Ru(0001) with one fcc-bound H atom per top-layer Ru atom, surface Ru atom (bonded to 3 H and 9 Ru, and to Br of the adsorbate; 0.1 Å above the adsorbate-free surface's top heavy atom) beside reacted Br2 (split into 2 × Br (on Ru)), coverage 0.99 per nm² by r²SCAN+rVV10 (remark: other products may be lower) → distance from Ru to its nearest bonded H neighbour 1.89 Å, length of the longest ruthenium–hydrogen bond 1.90 Å, shortest Ru–Ru bond length 2.67 Å, maximum Ru–Ru bond length 2.74 Å, bond length between surface Ru and adsorbate Br 2.67 Å